DFT results

At the r²SCAN level, Zr2PdGa3 [Cm] shows an electrons per atom (filled shells, Ga 4p) of 2.3 and a band centre from the Fermi level (filled shells, Ga 4p) of -3.13 eV.
At the r²SCAN level, HfTi3 [Pmmn] shows an electrons per atom (filled shells, Hf 5d) of 3.3, a band centre from the Fermi level (filled shells, Hf 5d) of -1.73 eV, an electrons per atom (filled shells, Ti 3d) of 2.9 and a band centre from the Fermi level (filled shells, Ti 3d) of -1.39 eV.
According to r²SCAN, ScPd3Ga2 [P63/mmc] has an electrons per atom (filled shells, Sc 3d) of 1.6, a band centre from the Fermi level (filled shells, Sc 3d) of -2.55 eV, an electrons per atom (filled shells, Pd 4d) of 9.3, a band centre from the Fermi level (filled shells, Pd 4d) of -3.71 eV, an electrons per atom (filled shells, Ga 4s) of 1.2 and a band centre from the Fermi level (filled shells, Ga 4s) of -6.98 eV.
According to r2SCAN+U, Cu3Mo4O12 [R-3] has an electrons per atom (filled shells, Cu 3d) of 9.3, a band centre from the valence band top (filled shells, Cu 3d) of -2.40 eV, an electrons per atom (filled shells, Mo 4d) of 3.6, a band centre from the valence band top (filled shells, Mo 4d) of -4.52 eV, an electrons per atom (filled shells, O 2p) of 4.9 and a band centre from the valence band top (filled shells, O 2p) of -4.56 eV.
According to r²SCAN, CrRh6Ir2 [C2/m] has an electrons per atom (filled shells, Cr 3d) of 4.9, a band centre from the Fermi level (filled shells, Cr 3d) of -2.46 eV, an electrons per atom (filled shells, Rh 4d) of 8.2, a band centre from the Fermi level (filled shells, Rh 4d) of -3.19 eV, an electrons per atom (filled shells, Ir 5d) of 7.8 and a band centre from the Fermi level (filled shells, Ir 5d) of -3.69 eV.
According to r2SCAN+rVV10, C18H20N8NiO2 [P-1] has an electrons per atom (filled shells, Ni 3d) of 8.6, a band centre from the valence band top (filled shells, Ni 3d) of -1.42 eV, an electrons per atom (filled shells, C 2p) of 2.6, a band centre from the valence band top (filled shells, C 2p) of -5.43 eV, an electrons per atom (filled shells, O 2p) of 4.7 and a band centre from the valence band top (filled shells, O 2p) of -4.28 eV.
According to r²SCAN, Yb(SeO3)F (ytterbium selenite fluoride) [P21/c] has an electrons per atom (filled shells, O 2p) of 4.9, a band centre from the valence band top (filled shells, O 2p) of -2.77 eV, an electrons per atom (filled shells, F 2p) of 5.6 and a band centre from the valence band top (filled shells, F 2p) of -3.55 eV.
According to r²SCAN, CuSbF6 [P-31c] has an electrons per atom (filled shells, F 2p) of 5.6 and a band centre from the Fermi level (filled shells, F 2p) of -6.36 eV.
According to r2SCAN+rVV10, CaMg5Cl12 [C2/m] has an electrons per atom (filled shells, Cl 3p) of 5.7 and a band centre from the valence band top (filled shells, Cl 3p) of -1.48 eV.
According to r²SCAN, Sr8Pd3Pt2 [Cmmm] has an electrons per atom (filled shells, Pd 4d) of 9.7, a band centre from the Fermi level (filled shells, Pd 4d) of -2.70 eV, an electrons per atom (filled shells, Pt 5d) of 9.6 and a band centre from the Fermi level (filled shells, Pt 5d) of -2.83 eV.
According to r2SCAN+U, AlVSbO6 [P42nm] has an electrons per atom (filled shells, Sb 5p) of 1.1, a band centre from the valence band top (filled shells, Sb 5p) of -5.35 eV, an electrons per atom (filled shells, O 2p) of 5.0 and a band centre from the valence band top (filled shells, O 2p) of -3.19 eV.
According to r²SCAN, NaAg3TiS4 [P-43m] has an electrons per atom (filled shells, Ag 4d) of 9.8, a band centre from the valence band top (filled shells, Ag 4d) of -3.66 eV, an electrons per atom (filled shells, Ti 3d) of 2.8, a band centre from the valence band top (filled shells, Ti 3d) of -2.82 eV, an electrons per atom (filled shells, S 3p) of 4.9 and a band centre from the valence band top (filled shells, S 3p) of -3.11 eV.